Calculated properties

When C on Si's site next to a vacancy of Si in 4H-SiC [P63mc] (4H polytype, charge -2, spin 1, on the hexagonal site of Si and the quasi-cubic site of Si, about C1 symmetry) is calculated with r2SCAN on HSE06 geometries, the spin population summed over all C atoms is 1.95 electrons and the spin population summed over all Si atoms is 0.05 electrons.